First-principles data

| compound | symmetry | system | method | remark | result | observed |
|---|---|---|---|---|---|---|
| MgScNiCu | F-43m | (1 1 0)-oriented surface, 8.8 Å thick film | HSEsol | - | D(E) averaged from about 0.2 eV below to about 0.2 eV above EF 0.495 states/eV per atom | - |
| AgInSn | F-43m | (110) surface, 11.7 Å film | PBEsol | - | D(E) averaged from about 0.2 eV below to about 0.2 eV above EF 0.484 states/eV per atom | - |
| RhAsP | P2₁/c | (1 0 0)-oriented surface, 10.9 Å thick film | PBEsol | - | VBM depth below vacuum 5.19 eV | - |
| SrPdAuAs₂ | P4/nmm | - | PET-MAD-S 1.6 (machine-learned potential) | - | formation enthalpy -0.71 eV per atom | - |
| 2H-YCuO2 | P63/mmc | Pb substituting for Cu, 1 in 8 | HSE06 | doubtful: a hybrid seldom loses a moment, so this one has probably kept a false state from its start | calculated maximum bandgap in the neighbourhood of the Fermi energy 1.832 eV; calculated highest occupied to lowest unoccupied eigenvalue gap 0.000 eV; net spin magnetization integrated over the cell 0.000 Bohr magnetons; highest spin magnetic moment among all atomic sites 0.000 Bohr magnetons | undoped YCuO2 (phase not stated): optical gap = 3.5 eV |
| TaNi5 | C2/m | (100) surface, 15.2 Å film | MACE-MPA-0 (machine-learned potential) | - | surface energy per unit area 2.37 J m⁻² | - |
| In₂Ga₃N₃As₂ | Cm | (0 1 0)-oriented surface, 3.6 Å thick film | r2SCAN+D3(BJ)-ATM | - | VBM depth below vacuum 5.47 eV | - |
| Zn₆S₅Se | R3 | - | HSE06 | - | calculated E_gap 3.15 eV | - |
| K₃NaFe₂O₈ | P-3m1 | Co_Fe defect, on 1 of 6 sublattice sites | HSE06 | - | highest spin magnetic moment among all atomic sites 1.491 Bohr magnetons | - |
| Zr₆Ga₂Al | P-62m | (10-10)-oriented surface, 6.5 Å thick film | HSEsol | doubtful: it includes the strain energy of another functional's geometry | surface energy per unit area 2.15 J m⁻² | - |
| Hf₂TaSe₆ | - | ultrathin sheet | PBEsol | - | workfunction 5.03 eV | - |
| Ba₅Mg | C2/m | (1 0 0)-oriented surface, 13.6 Å thick film | mBEEF | - | D(E) averaged from about 0.2 eV below to about 0.2 eV above EF 1.530 states/eV per atom | - |